DFT results

[DFT-PBEsol] tetragonal titanium tantalum nitride (TiTa2N3) (I4/mmm): volume = 10 Å³/atom
[MACE-MPA-0 (machine-learned potential)] monoclinic YSc3AlGaN6 (C2): volume = 11 Å³/atom